With SCAN+rVV10, we obtain for K2ZrTaO6 [Fm-3m] a formation enthalpy of -2.9 eV per atom. Calculations on ZrNiZnAl [P-6m2, hexagonal] with DFT (r2SCAN) yield a density of states within about 0.2 eV of the Fermi energy of 0.307 states/eV per atom. With hybrid DFT (HSE06), we obtain for AlHfZn4 [P6/mmm, hexagonal] a theoretical electronic band gap of 0.0 eV. With DFT-PBEsol, we obtain for InNbO4 [Cmcm] a bulk modulus of 71 GPa. Measurements on InNbO4 (wolframite, P2/c) find a bulk modulus of 179 GPa. With hybrid DFT (HSE06), we obtain for ScAgZnAl [F-43m, cubic] a bulk modulus of 93 GPa. With rVV10, we obtain for ScPd2Au [P4/mmm, tetragonal] a cell volume per atom of 17 A^3/atom. Calculations on ScAlN2 [P4mm, tetragonal] with DFT (r2SCAN) yield a cell volume per atom of 10 A^3/atom. Calculations on PdAu2InSb [P3m1] (on the lattice of PdNi2InSb) with MACE-MPA-0 (machine-learned potential) yield a minimum optical phonon frequency ω_min at the Γ point (imaginary modes negative) of 96.99 1/cm.